r2SCAN-D4/SMD//B3LYP-D4 gives the formation of GeH2(OH)(ONH2) and GeH4 from NH2OH and GeH2(OH)(GeH3) in aqueous solution (undissociated molecules at 1 mol/L in pure water, no explicit solvent) (remark: checked against only a few measurements) a Gibbs energy of reaction at 25 °C of -10.0 kJ/mol.